Simulation summary

## bare Ir(111), Cl atom (bonded to W, and to Ir of the surface; Cl-W 2.55 Å, Cl-surface Ir 2.40 Å; one of 2 alike) of intact adsorbed WCl5, coverage 0.98 per nm²
r²SCAN ΔSCF on r²SCAN+rVV10 geometries results
remark: not checked against measurements
Cl 2p3/2 binding energy shift relative to Cl bonded to H in gas-phase HCl (work function of the adsorbate-free surface added): -3.74 eV
Cl 2p3/2 BE shift, initial-state part (adsorbate-free surface WF added, reference: Cl bonded to H in gas-phase HCl): 0.65 eV
Cl 2p3/2 BE shift due to final-state effects, referenced to Cl bound to H in HCl vapor (WF of the adsorbate-free surface added to the BE): -4.39 eV